{"compound": "TaZn2", "space_group": "P63/mmc", "system": "Ga substituting for Zn (6-fold site), 12.5% Ga", "method": "r²SCAN", "N(E) within ~0.4 eV of EF [states/eV per atom]": 0.370}
{"compound": "scandium aluminum oxide Sc3AlO", "space_group": "Pm-3m", "method": "vdW-DF2", "N(E) within ~0.4 eV of EF [states/eV per atom]": 0.679}
{"compound": "ScAsTe", "space_group": "P4/nmm", "system": "P-for-As substitution (P_As), 1/8 substitution", "method": "BEEF-vdW", "N(E) within ~0.4 eV of EF [states/eV per atom]": 0.330}
{"compound": "ScZrGa4", "space_group": "Imm2", "system": "Ta substituting for Sc, 12.5% Ta", "method": "PBEsol", "N(E) within ~0.4 eV of EF [states/eV per atom]": 0.369}